The band of the antisymmetric deformation of CH3 bonded to C (4 modes per cell) at the reacting site after the step O-H* + GaEt3 → O-GaEt2* + C2H6 on hydroxylated monoclinic HfO2(-111), with 2.3 terminal OH and 2.3 bridging OH per nm² (1.3 nm² cell) was studied in DFT-PBEsol (remark: not checked against measurements; the product may have lower forms; rough, from few k-points), where its total in-plane IR intensity per cell (both components added) equals 17 km/mol.

Ir(211) precovered with 5.5 H/nm² and bearing adsorbed Ir(C2H4)2(acac) (1.82 nm² cell, acac: acetylacetonate) was studied in rev-vdW-DF2, where its Bader charge on the adsorbate (net) equals 0.01 e, its change in work function due to adsorption equals -1.14 eV and its ω_max of the adsorbate (harmonic) equals 3107 cm^-1.

Within PBE0-D3(BJ)/SMD//B3LYP-D4, the aqueous cleavage of the Si-H bond of SiH(SiH3)2-H (a cluster model of silicon) by HF (2 further explicit waters, etchant at 1 mol/L, associative path) (remark: this method missed its lab check) is found to have a G(reactant complex) − G(separated reactants) at 25 °C of 26.9 kJ/mol, a ΔG_TS1 vs. isolated reactants (Si–F bond making plus 2 H transfers, T = 25 °C) of 115.5 kJ/mol, a free energy ΔG of the reaction intermediate referenced to infinitely separated reactants (adduct, 25 °C) of 107.9 kJ/mol and a G_rel of the product complex (25 °C, reference: infinitely separated reactants) of -16.3 kJ/mol.

Within DFT-PBEsol, Mg at the (10-13)[1-210] symmetric tilt grain boundary in hcp Ru (one solute atom per 0.67 nm²) (remark: the same calculation in r2SCAN missed its lab check) is found to have an E_seg at the most favorable segregation site, relative to a substitutional site in bulk Ru (negative if bound) of -0.68 eV.

Within r2SCAN molecular dynamics, one impact of a neutral 25 eV N atom on clean Si(100) surface with the p(2×2) buckled-dimer reconstruction (incident along the normal, on a line that passes 1.79 Å from Si at the top and 0.84 Å from Si 1.4 Å below the top, slab at 0 K, depths below the host's highest atom, negative above it) (remark: one trajectory, not a mean) is found to have a projectile depth at 0.5 fs of -2.96 angstrom, a projectile depth at 3.9 fs of -2.33 angstrom, a projectile depth at 7.3 fs of -1.70 angstrom, a projectile depth at 10.6 fs of -1.07 angstrom, a projectile depth at 13.9 fs of -0.44 angstrom and a projectile depth at 17.1 fs of 0.19 angstrom.

An O atom (in OH; bonded to H, and to Si and Ge of the surface) of reacted H2O2 (split into OH (on Ge and Si) and OH (on Si)) on clean Si0.5Ge0.5(100)-p(2×2) with buckled dimers (coverage 0.82 per nm²) was studied in PBEsol ΔSCF on r2SCAN+rVV10 geometries (remark: not checked against measurements; one random arrangement of the alloy; other products may be lower), where its O 1s XPS chemical shift vs. O bonded to both H and O in the free H2O2 molecule equals -2.93 eV.

the sixth transition state in the aqueous oxidation of the Cd-Te bond of Cd(OH)(H2O)2-TeH (a cluster model of CdTe) by H2O2 (3 further explicit waters, etchant at 1 mol/L, multistep oxidation; at this point: 2 H transfers) was studied in ωB97M-V/SMD//B3LYP-D4, where its Wiberg bond order (WBO) of the cadmium–tellurium bond to the leaving group equals 0.25, its intrinsic atomic orbital partial charge on the central cadmium atom equals 1.50 e and its IAO-derived partial atomic charge on the Te being displaced equals 0.58 e.

gaseous MoCp(CO)3 (name: tricarbonyl(cyclopentadienyl)molybdenum) was studied in r2SCAN-D4//ωB97X-D3(BJ), where its adiabatic electron affinity equals 2.60 eV.

Within DFT-PBEsol, La- and Mo-codoped o-ZrO2 (Pca2₁), La at 12.5% and Mo at 6.25% of the cation sublattice (stress-free, one quasi-random Zr26La4Mo2O64 cell, single domain, axis 1 the long one and 3 along the polarization as counted from fluorite) (remark: not checked against measurements) is found to have an effective piezoelectric coefficient d33,f of a clamped film along c of -6.17 pm/V.

Within ωB97M-V/C-PCM//B3LYP-D4, the aqueous cleavage of the Si-O bond of Si(OSiH3)(OH)F-OSiH3 (a cluster model of SiO2) by H2F3⁻ (3 further explicit waters, etchant at 1 mol/L, associative path) (remark: this method missed its lab check; in ωB97M-V/SMD it lies below a neighboring minimum, so is no barrier from that side) is found to have a G_rel of the 2nd TS (H transfer, 25 °C, reference: reactants at infinite separation) of 38.0 kJ/mol.

A pair made of a magnesium atom occupying an aluminum lattice site and a zinc atom occupying an aluminum lattice site in w-AlN (charge -1, spin 1/2, about Cs symmetry, nucleus: N with 3 Al at 1.85 to 1.88 Å and 1 Zn at 1.99 Å, 3.2 Å from the atom with the most spin, mean of 2 alike) was studied in DFT-HSE06, where its spin-up minus spin-down p occupation in the atom's PAW sphere equals 0.048 electrons.

Within HISS, a Si vacancy with 3 added H atoms near the Si4O5N2/Si(001) interface (3.4 Å into the Si from interface 1) (remark: one site in one model; shallow levels aren't counted) is found to have a charge state of lowest formation energy with EF at the silicon valence band edge of 1 e and a stable charge state with the Fermi level at the conduction band minimum of Si of -1 e.

Within binary-encounter-Bethe (BEB) theory on G0W0 levels//ωB97X-D3(BJ), gaseous GeMeBr3 (name: tribromo(methyl)germane) (remark: not checked against measurements) is found to have a k_ion (Maxwellian electrons, kBT = 2 eV) of 5.3e-16 m³/s, a k_ion (Maxwellian electrons, kBT = 3 eV) of 4.6e-15 m³/s, a k_ion (Maxwellian electrons, kBT = 5 eV) of 3e-14 m³/s and a k_ion (Maxwellian electrons, kBT = 10 eV) of 1.5e-13 m³/s.

SiH2CH3 adsorbed on Si-terminated TaSi2(10-12) precovered with 17.7 Ta per nm² (1.53 nm² cell) was studied in rev-vdW-DF2 (remark: an adsorbed state may be short-lived; the layer has a lower arrangement that the search missed), where its Bader charge on the adsorbate (net) equals -0.99 e, its change in work function due to adsorption equals -0.15 eV and its ω_max of the adsorbate (harmonic) equals 3026 cm^-1.

C2H5* decomposition to CH3* and CH2* over the Si-terminated (210) facet of HfSi (lattice parameters ordered b < c < a) was studied in harmonic transition-state theory on optB88-vdW//rev-vdW-DF2 (remark: the same calculation in rev-vdW-DF2 missed its lab check on barriers), where its lg(k_fwd/s⁻¹) at 200 °C equals 0.1, its lg(k_fwd/s⁻¹) at 300 °C equals 2.4, its lg(k_fwd/s⁻¹) at 400 °C equals 4.1 and its log10(k_rev/s⁻¹) at 300 °C, per site at unit coverages equals 1.6.

The reaction Ge-Se + H2 → Ge-H + H-Se of one molecule with one Ge-Se bond in a-GeSe (at one 2.4 Å bond picked as typical, with the attacked Ge bonded to 2 Se and 2 Ge, and the leaving Se to 2 Ge at an angle of 96° to the bond, with the molecule beside it, before it reacts) was studied in r2SCAN+rVV10 (remark: a learned potential made the glass), where its distance of the departing selenium atom from the attacked germanium atom equals 2.39 angstrom, its Ge–H distance (attacked atom to the molecule's attacking atom) equals 3.96 angstrom, its d(H_attacking–H_transferred) equals 0.75 angstrom and its distance between the leaving-group selenium and the transferring hydrogen equals 5.70 angstrom.

the reaction AlH3(N(CH3)3)* → AlH2(N(CH3)3)* + H* on Al/Sc-terminated Al3Sc(111) precovered with 5.2 I per nm² (1.16 nm² cell) was studied in harmonic transition-state theory on RPBE//rev-vdW-DF2 (remark: may be too fast, as any rise to the separated fragments isn't counted), where its log10 of the reactive sticking probability at 300 °C, assuming no blocking by the layer equals -7.7.

Within r2SCAN+rVV10//rev-vdW-DF2, Mo(NH3)P(PF3)/β-Mo2N(001) (mixed Mo/N termination) (remark: the same calculation in rev-vdW-DF2 missed its lab check; some starts fell apart, so it may be short-lived) is found to have a formation energy w.r.t. Mo(s) + HF(g) + PH3(g) + NH3(g) + H2(g) of -5.62 eV.

Within BEEF-vdW on rescaled rev-vdW-DF2 geometries, substitutional Rh on the Al site 2.2 Å beneath the Al/Rh-terminated (110) surface of RhAl (remark: the same calculation in rev-vdW-DF2 missed its lab check on pure metals) is found to have an E_f(Rh_Al) with respect to solid Rh and Al of 2.88 eV and a segregation energy ΔE_seg referenced to a like site 4.3 Å beneath the surface (negative values favour this site) of -0.07 eV.

Within harmonic transition-state theory on RPBE//rev-vdW-DF2, MoO2Br2* dissociation into MoO2Br* and Br* on the Si-terminated (112) surface of tetragonal MoSi2 with 5.6 preadsorbed I atoms per nm² (1.24 nm² cell) (remark: the surface itself rearranges; the layer rearranges into a higher form than its reference, and a lower one may exist; the search may have missed a lower arrangement of the layer; may be too fast, as any rise to the separated fragments isn't counted; the reactant is unbound in this method, so this means little) is found to have a lg(k_fwd/s⁻¹) at 200 °C of 0.4, a lg(k_fwd/s⁻¹) at 300 °C of 2.6 and a lg(k_fwd/s⁻¹) at 400 °C of 4.1.

Within RPBE ΔSCF on r2SCAN+rVV10 geometries, an S atom (bonded to H and C, and to Ni of the surface) of intact adsorbed BuSH on pristine NiSi(010) in the Pnma setting with b as the smallest lattice parameter (coverage 0.89 per nm²) (remark: its lab check passed, but had no case like this; the thin slab distorts; the surface is metastable, as it has a lower form; at best metastable, as a reacted form is lower) is found to have a S 2p3/2 binding energy (referenced to the Fermi level, calibrated to one measured line) of 163.67 eV.

Within DFT-r2SCAN, an O atom (neighbours Ga at 1.91 Å (which has 4 O), Zn at 2.01 Å (5 O), Zn at 2.03 Å (4 O), Zn at 2.09 Å (4 O); 3.14 Å from the defect) at an O vacancy holding two H (charge 0; as two H on metals; the missing O was bonded to 2 Ga and 1 Zn; nearest metals Ga at 1.7 Å, Ga at 2.9 Å, Ga at 3.1 Å, Zn at 3.6 Å and Ga at 3.7 Å) in amorphous Ga-Zn oxide (Ga:Zn = 1:1) (remark: not checked against measurements; a learned potential made the glass; includes a lasting rearrangement of the glass; with the core hole its sign may differ) is found to have a ΔEB(O 1s, initial state) with respect to the pristine-film O average of 0.77 eV and a defect-induced initial-state shift in the O 1s binding energy of the same atom of 1.28 eV.

An O atom (neighbours Zn at 1.91 Å (which has 3 O), Zn at 2.07 Å (4 O), Zn at 2.14 Å (4 O), In at 2.14 Å (5 O); 2.35 Å from the defect) at an O vacancy (charge +2; the missing O was bonded to 1 In and 3 Zn; nearest metals Zn at 1.7 Å, Zn at 1.9 Å, Zn at 2.5 Å, In at 2.7 Å and Zn at 3.3 Å) in amorphous indium zinc oxide with an atomic In:Zn ratio of 1:5 (1 eV broadening, energy scale calibrated to ZnO's measured peak) was studied in r2SCAN with a full core hole (remark: not checked against measurements; a learned potential made the glass; includes a lasting rearrangement of the glass), where its absolute height of the 1st of 2 peaks in the oxygen K-edge absorption spectrum equals 1.15 Mb and its peak absorption cross section at the oxygen K edge (2nd peak out of 2) equals 0.50 Mb.

AlHBr2* → AlBr2* + H* over the clean Al-terminated D023-ZrAl3(110) surface was studied in harmonic transition-state theory on rev-vdW-DF2 (remark: this method missed its lab check on barriers), where its lg(k_fwd/s⁻¹) at 200 °C equals 10.5, its lg(k_fwd/s⁻¹) at 300 °C equals 11.0, its lg(k_fwd/s⁻¹) at 400 °C equals 11.4, its log10(k_rev/s⁻¹) at 300 °C, per site at unit coverages equals 11.8 and its base-10 logarithm of the reactive sticking coefficient at 300 °C equals 0.0.

Intact adsorbed NEt3 on bare Cu(111) (coverage 1.14 per nm²) was studied in r2SCAN on r2SCAN+rVV10 geometries, where its WF after adsorption equals 3.82 eV.

the second intermediate in the aqueous cleavage of the Si-O bond of SiF3-OHf(OH)3 (a cluster model of a silicate of Hf) by HF with H3O⁺ (3 further explicit waters, etchant at 1 mol/L, its parts already together, associative path; at this point: adduct) was studied in B3LYP-D4/C-PCM, where its Si-O bond distance (bond to the leaving group) equals 1.701 angstrom.

Within r2SCAN-D4//ωB97X-D3(BJ), the gas-phase reaction HfI4 + H2O2 → Hf(OOH)I3 + HI (remark: the same calculation in ωB97M-V missed its lab check on activation energies) is found to have a ΔH‡(298 K) relative to separated reactants on the singlet surface of -11.9 kJ/mol.

ZrCp(NMe2)3 adsorbed on GaN(0001), with OH on three in four of the top Ga atoms and H2O on the rest (coverage 0.95 per nm², intact) was studied in r2SCAN+rVV10 (remark: the slab has an unscreened polarization field; the surface is metastable, as it has a lower form), where its deformation energy of the surface equals 0.10 eV, its distortion energy of the adsorbate, E_dist,ads equals 0.11 eV, its adsorbate-slab interaction energy, excluding deformation energies equals -1.04 eV and its change in nonlocal dispersion energy on adsorption equals -0.67 eV.

Within ωB97M-V//ωB97X-D3(BJ), the gas-phase dissociative electron attachment e⁻ + La(iPr-fmd)3 → La(iPr-fmd)2⁻ + iPr-fmd (iPr-fmd: N,N'-diisopropylformamidinato) (remark: not checked against measurements) is found to have a minimum energy thermochemically required for the reaction at 0 K of 4.94 eV.

Within RPBE, Bi at the coincidence interface of Cu(111) with cubic (3C) SiC(111) terminated by Si (one solute atom per 0.72 nm², matched at 13:9 surface cells, rotated by 13.9°, SiC strained by -1.4% and -1.4%) (remark: the same calculation in r2SCAN missed its lab check; an idealized interface, with no sites tried inside the SiC; the conductor would break within itself first) is found to have a change in Griffith work of interfacial separation per solute atom (Rice-Wang, negative if embrittling), solute on the copper fracture surface of -1.60 eV.

The ligand transfer F* + Si(CH3)3(NMe2) → NMe2* + SiF(CH3)3, which hands NMe2 to a top Ga atom (originally bonded to 3 F and 2 O) on fluorinated β-Ga2O3(010), θ(F) = 11.6 nm⁻² (1.37 nm² cell) was studied in r2SCAN+rVV10 (remark: not checked against measurements; includes a rearrangement after desorption; the surface is metastable, as it has a lower form), where its desorption energy of the gaseous reaction product equals -0.27 eV.

the gas-phase dissociative ionization e⁻ + TeMe(OSiMe3) → TeMe⁺ + OSiMe3 + 2 e⁻ was studied in B2GP-PLYP-D3(BJ)//ωB97X-D3(BJ) (remark: not checked against measurements), where its minimum energy thermochemically required for the reaction at 0 K equals 11.13 eV.